First-principles data

CBr2S4 (space group Pna21, No. 33) was studied in hybrid DFT (HSE06), where its calculated smallest direct gap equals 2.927 eV and its hole mass (harmonic mean over directions) equals 1.847 m_e.